| Crystal | Symmetry | System | Method | Remark | Result |
|---|---|---|---|---|---|
| scandium bismuth telluride Sc5Bi4Te | I4/m, #87 | neutral Sc vacancy (next to 5 Bi and 1 Te), 30-atom cell, from the pure elements | r2SCAN | - | defect formation energy 1.96 eV |
| magnesium beryllium rhodium boride Mg2BeRh5B2 | P4/mbm, #127 | - | optPBE-vdW | - | DOS near EF (about ±0.4 eV) 0.358 states/eV per atom |
| sodium scandium chromium oxide Na2ScCrO4 | P2/m, #10 | neutral O vacancy (3-fold site), 32-atom cell | LDA | - | net spin magnetic moment per cell 12 Bohr magnetons; largest atomic spin magnetic moment 3.072 Bohr magnetons |
| potassium tetrafluoroargentate | I4/mcm, #140 | neutral K vacancy, 24-atom cell | DD-r2SCANH | doubtful | calculated largest gap near EF 2.515 eV |
| Mg-Y-Co compound Mg3Y2Co2 | Cmmm, #65 | (100) face, 9.3 Å film | PBEsol | - | work function 3.37 eV |
| NaAgF2 | C2/m | (100) surface, 13.6 Å film | r2SCAN | - | γ_surf 0.26 J m-2 |
| La2AsSe | P4/mmm | (110) surface, 6.1 Å film | HISS | - | calculated band gap Eg 0.00 eV |
| Ba4TeI4 | C2/m, #12 | (110) face, 9.2 Å film | PBEsol | - | electron affinity 2.46 eV |
| SrTiF6 | Fm-3m | (001) surface, 12.8 Å film | optB88-vdW | - | electron affinity 4.49 eV |
| zircon-type neodymium chromate(V) | - | (110) face, 5.1 Å film | HSE06 | - | largest atomic spin magnetic moment 2.833 Bohr magnetons |
| ordered Hg0.75Zn0.25Se | I-42m, #121 | - | PBEsol | - | K0 55 GPa |
| Ag-Cu compound AgCu7 | P4/mmm, #123 | (110) face, 9.2 Å film | r2SCAN | - | average nearest-neighbor distance ⟨dNN⟩ 2.479 Å; vertical distance between the film's topmost and bottommost nuclei 8.076 Å; closest atom–atom distance 2.435 Å |
| cesium thallium chloride Cs2Tl3Cl5 | C2/m, #12 | (100) face, 6.7 Å film | LDA | - | ionisation energy 5.45 eV |
| Zr-Pd-Zn compound Zr2PdZn2 | P4/mbm, #127 | neutral Zn-on-Pd antisite defect, 30-atom cell | HSE06 | - | DOS near EF (about ±0.4 eV) 0.537 states/eV per atom |
| Y-Ni-In-Sn compound Y3NiIn3Sn2 | P-62m, #189 | (10-10) face, 19.5 Å film | SevenNet-0 (machine-learned potential) | - | γ_surf 0.75 J m-2 |
| ordered Sc0.5In0.5N | P-4m2, #115 | neutral Sc vacancy, 32-atom cell | OFR2 | - | net spin magnetic moment per cell 3 Bohr magnetons; largest atomic spin magnetic moment 0.478 Bohr magnetons |
| strontium copper germanide SrCuGe | P4/nmm, #129 | Au incorporated on the Cu sublattice, 1 in 8 | PBEsol | - | ΔE_sub -0.35 eV |
| ordered AuAsSe0.5S0.5 | Pc, #7 | - | HSE06+D3 | - | calculated band gap Eg 0.90 eV |
| Co-Al compound CoAl3 | Cmcm, #63 | neutral Al vacancy (13-fold site), 24-atom cell, Co-rich | r2SCAN+rVV10 | doubtful: a missing or small moment may come from starting with too little spin, or none | defect formation energy 1.44 eV |
| Cu2SiS3 | Cm | Cl substituting for S (next to 3 Cu and 1 Si), 1 in 18 | r2SCAN+rVV10 | - | net spin magnetic moment per cell 1 Bohr magnetons; largest atomic spin magnetic moment 0.204 Bohr magnetons |
| V-W compound V2W7 | P-3m1, #164 | - | PBEsol | - | formation energy per atom -0.08 eV/atom |
| Y3Ag3Al8 | C2/m | Ge substituting for Al (5-fold site), 1 in 16 | BEEF-vdW | doubtful: it includes the strain energy of another functional's geometry | ΔE_sub 0.24 eV |
| TaMoSi | P-62m | (10-10) surface, 11.9 Å film | r2SCAN | - | calculated band gap Eg 0.00 eV |
| scandium gallium aluminum nitride ScGa3Al3N7 | Cm, #8 | Ge incorporated on the Al sublattice (site 2 of 3), 1 in 9 | SOGGA | doubtful: it includes the strain energy of another functional's geometry | ΔE_sub 3.38 eV |